Simulation summary

When ThNaCsI₆ (space group P-31c) is calculated with r2SCAN+rVV10, the average Bader charge of Cs is 0.84 e, the average Bader charge of Na is 0.87 e, the average Bader charge of Th is 2.27 e and the average Bader charge of I is -0.66 e.
When BaScAs (space group P4/nmm) is calculated with r2SCAN+rVV10, the optical reflectivity R at 450 nm is 25 %, the optical reflectivity R at 550 nm is 27 %, the optical reflectivity R at 633 nm is 25 % and the optical reflectivity R at 650 nm is 24 %.